Formula & Case & Functional & Remark & Weight of the assigned motion in the band [%] \\
\hline
low-cristobalite SiO$_2$(101) (single-silanol coverage: 4.9 nm⁻²) & band of the bend of CH bonded to two C and Ir (the 4th highest in wavenumber of 8 such; one mode per cell) at the reacting site after the step O-H* + Ir(EtCp)(cod) → O-Ir(cod)* + EtCpH (cod = 1,5-cyclooctadiene), 1.6 nm² cell & r2SCAN+rVV10 & the product may have lower forms & 54 \\